Calculated properties

| compound | symmetry | method | ordinary refractive index at 589 nm | c-axis refractive index at 589 nm |
|---|---|---|---|---|
| Cu2FeGaO4 | P-3m1 | r²SCAN+U shifted to the HSE06 gap | 3.11 | 2.83 |
| LiIn2PaS6 | R3 | r²SCAN shifted to the HSE06 gap | 2.96 | 2.91 |